First-principles data

Calculations on Co(CH3C(CH2)CH3)(tmeda)Cl adsorbed on Al/Co-terminated CoAl(110) (tmeda: tetramethylethylenediamine) with rev-vdW-DF2 (remark: a bond is so stretched that an adsorbate may be little more than its pieces) yield a nearest-neighbour Co_ads–Al_surf distance of 2.38 Å, a shortest bond between an Co atom of the adsorbate and an Co atom of the surface of 2.72 Å, a nearest-neighbour C_ads–Co_surf distance of 2.07 Å, a nearest-neighbour C_ads–Al_surf distance of 2.36 Å, a nearest-neighbour H_ads–Co_surf distance of 1.67 Å and a nearest-neighbour N_ads–Al_surf distance of 2.46 Å.